When the reaction Hf-O + H2 → Hf-H + H-O of one molecule with one Hf-O bond in HfO₂ in the amorphous state (bond with min. ETS among those tested) is calculated with r2SCAN on r2SCAN+rVV10 geometries (remark: barely checked against measurements; a learned potential made the glass; probably about 0.2 eV too low, to judge by coupled cluster on molecules; the search is unsure in glasses with a metal; the attacked bond doesn't fully break; a higher saddle may lie on the way), the activation barrier (from the molecule's lowest state beside the bond) is 0.65 eV.
We ran r²SCAN on an O atom (of a hydroxyl; neighbours In at 2.11 Å (which has 6 O), In at 2.14 Å (6 O); H at 0.980 Å; 0.98 Å from the defect) at interstitial H (charge +1; as a hydroxyl; nearest metals In at 2.6 Å, Zn at 2.6 Å, In at 2.6 Å, Ga at 2.7 Å and Zn at 2.9 Å) in a-InGaZnO₄ model prepared by cooling at 3 K/ps (remark: not checked against measurements; a learned potential made the glass; includes a lasting rearrangement of the glass; without the cell's charged background, about 0.2 eV higher per unit of positive charge; with the core hole its sign may differ) and found that its initial-state O 1s binding-energy shift (relative to its element's mean in the defect-free film) is 0.44 eV and its initial-state O 1s binding-energy shift (relative to the same atom without the defect) is 0.87 eV.
When the second transition state for Si–Ge bond cleavage in SiH(GeH₃)F-GeH₃ (SiGe cluster model) by HF in aqueous solution (3 further explicit waters, etchant at 1 mol/L, associative path; at this point: Si-Ge breaks) is calculated with B3LYP-D4/C-PCM, the Si-Ge distance (bond to the leaving group) is 2.944 Å and the magnitude of the imaginary frequency is 87 cm-1.
We ran r2SCAN+rVV10//rev-vdW-DF2 on the reaction Al(iPr-amd)I* → AlI* + iPr-amd* on Al-terminated θ-CuAl2(001) (iPr-amd: N,N'-diisopropylacetamidinate) (remark: this method puts whole depositions too far uphill) and found that its reaction energy (each species adsorbed separately) is 0.10 eV.
We ran r²SCAN on an O atom (bonded to 4 Ga; 3.03 Å from the defect) at interstitial H (charge +1; as a hydroxyl; nearest metals Ga at 2.3 Å, Ga at 2.6 Å, Ga at 2.6 Å, Ga at 2.7 Å and Ga at 2.9 Å) in amorphous InGaO_x (In/Ga = 1/5) (remark: not checked against measurements; a learned potential made the glass; without the cell's charged background, about 0.2 eV higher per unit of positive charge; with the core hole its sign may differ) and found that its initial-state O 1s binding-energy shift (relative to its element's mean in the defect-free film) is 0.34 eV and its initial-state O 1s binding-energy shift (relative to the same atom without the defect) is 0.10 eV.
We ran r²SCAN on Mo-substituted orthorhombic Pca2_1 HfO₂ (Mo on 12.5% of cation sites) compensated by vacancies on 6.25% of cation sites (cell and ions relaxed to zero stress, single Hf₂₆Mo₄O₆₄ SQS cell) (remark: not checked against measurements; the cell is held, and may deform if free) and found that its mean optical permittivity is 4.91.
When N₂O/Si(111):H, with each top-layer Si bonded to a single H (coverage 0.87 × 10¹⁴ cm⁻², molecular state) is calculated with RPBE-D3//r2SCAN+rVV10 (remark: not checked against measurements; at best metastable, as a reacted form is lower in r2SCAN+rVV10), the adsorption energy (negative if bound) is -0.13 eV.
We ran r2SCAN+rVV10 on zinc blende AlN with Y on 41.7% of the cation sites (stress-free, one quasi-random Al28Y20N48 cell) (remark: the same calculation in HSE06 missed its lab check) and found that its calculated band gap (counting any defect levels) is 2.54 eV.
We ran r²SCAN on an H atom (neighbours Zn at 1.72 Å (which has 3 O), In at 2.06 Å (4 O), In at 2.28 Å (5 O); nearest O at 2.63 and 2.79 Å) at an O vacancy holding two H (charge +2; as one H on metal and a hydroxyl; the missing O was bonded to 3 In and 1 Zn; nearest metals Zn at 1.9 Å, In at 2.0 Å, In at 2.3 Å, In at 2.9 Å and Zn at 3.7 Å) in amorphous In-Ga-Zn oxide (In:Ga:Zn = 1:1:2) (remark: such values missed their lab check, which had only other elements; a learned potential made the glass) and found that its quadrupole coupling C_Q of ²H is -0.032 MHz and its field-gradient asymmetry η is 0.86.
When the dissociative attachment process e + OsO₂F₂ → F + OsO₂F⁻ in the gas phase is calculated with CCSD(T)//ωB97X-D3(BJ) (remark: not checked against measurements; some of this molecule's thresholds have a large triples correction), the thermochemical threshold energy at 0 K is 0.76 eV.
When the reaction Co(CO)₂(NO)(PH₃)(g) + e⁻ → Co(CO)(NO)(PH₃)(g) + CO⁺(g) + 2e⁻ is calculated with PBE0-D3(BJ)//ωB97X-D3(BJ) (remark: not checked against measurements), the thermochemical threshold energy at 0 K is 15.48 eV.
We ran r²SCAN on an added Na atom in borophosphosilicate glass, 3 B + 2 P per 14 Si (net charge +1, mean of per-cell minimum-energy sites) (remark: this method missed its lab check; the glass is a bond-switching model) and found that its distance from Na to its nearest atom is 2.23 Å.